DFT results

La2UN2 (P-3m1) by HSE => volume per atom 21 Å^3/atom